Calculated properties

Calculations on Ta2Te (space group P4/nmm, #129) with r²SCAN+rVV10 yield a stiffness matrix element C11 of 186 GPa, a stiffness matrix element C12 of 85.4 GPa, a stiffness matrix element C13 of 37.1 GPa, a stiffness matrix element C33 of 70.5 GPa, a stiffness matrix element C44 of 11.0 GPa and a stiffness matrix element C66 of 72.4 GPa.